compound & case & theory & remark & E_sol(Ca) per Ca, rocksalt CaO absorbed, monoclinic HfO2 expelled [eV per Ca] \\
\hline
M-phase (P21/c) Hf0.5Zr0.5O2 (001) film with 6 layers of metal ions and vacuum on both sides & Hf and Zr in alternate planes, 2×1 cell, bare, doped with 1 Ca for Hf and 1 O vacancy per 53 Å² cell, dopants in the middle layers & r2SCAN+rVV10 & not checked against measurements & 1.100 \\